Simulation summary

| formula | symmetry | case | method | result |
|---|---|---|---|---|
| WMoN2 | P3m1 | -0.5% uniaxial strain along [11-20] | GGA-PBE | atomic volume 12 Å3/atom |
| CdBa2TeS6 | I4/m | at 4.5 GPa | vdW-DF-cx | average DOS within approximately ±0.2 eV of the Fermi level 0.200 states/eV per atom |